First-principles data

PET-OMat-S (machine-learned potential) gives HgPbMn2Te4 (space group C2/m) a bulk modulus B of 39 GPa.